{"compound": "HfZnBa2GeO3", "space_group": "P4/nmm", "method": "DFT (r2SCAN)", "surface energy for the energetically favored orientation and termination [J m⁻²]": 0.45}